DFT results

- InAl3N3As (P3m1), neutral As vacancy, under +3% of biaxial strain in the (0001) plane (on the ordered crystal's own axes), 32-atom cell: GGA-PBEsol density of states within about 0.4 eV of the Fermi level 0.134 states/eV per atom
- rhombohedral GaAlPSb (R3m, #160), point defect Ge_Sb, 25% Ge: GGA-PBE density of states within about 0.4 eV of the Fermi level 0.145 states/eV per atom